First-principles data

compound & system & functional & hydrogen–oxygen distance for the bond that the reaction cleaves [Å] & bond order (Mayer) of the H–O bond broken on going from reactants to products & Ta-O bond distance (bond that forms during the reaction) [Å] & Mayer bond index of the Ta-O bond that the reaction creates & H-N bond distance (bond that forms during the reaction) [Å] & Mayer bond index of the H-N bond that the reaction creates \\
\hline
reactant complex of the gas-phase addition Ta((CH3)3CN)(N(CH3)2)3 + CH3OH → Ta((CH3)3CNH)(N(CH3)2)3(CH3O) & 2S+1 = 1 & ωB97X-D3(BJ) & 0.98 & 0.92 & 3.74 & 0.04 & 2.02 & 0.06 \\